Q: What does DFT-r2SCAN give for a Zn atom (with a share of the trapped electrons; neighbours O at 1.98, 2.01 and 2.04 Å; nearest metal Ga at 2.82 Å; 1.65 Å from the defect) at an O vacancy (charge 0; the missing O was bonded to 2 Ga and 1 Zn; nearest metals Ga at 1.6 Å, Zn at 1.6 Å, Ga at 1.7 Å, Zn at 3.1 Å and In at 3.3 Å) in amorphous InGaZnO4 (remark: such values missed their lab check; a learned potential made the glass)?
A: The ⁶⁷Zn quadrupolar coupling constant C_Q is 18.6 MHz and the EFG asymmetry parameter η is 0.62.

Task: estimate the DFT-r2SCAN result for a Zn atom (bonded to 4 O; 3.23 Å from the defect) at interstitial H (charge -1; as H on metal; nearest metals Zn at 1.7 Å, Zn at 1.7 Å, Zn at 2.6 Å, In at 3.0 Å and Zn at 3.1 Å) in a-InZnO (In:Zn = 1:3) (remark: such values missed their lab check; a learned potential made the glass; usually not the lowest form at this charge; includes a lasting rearrangement of the glass).
Answer: ⁶⁷Zn quadrupolar coupling constant C_Q 21.0 MHz and EFG asymmetry parameter η 0.74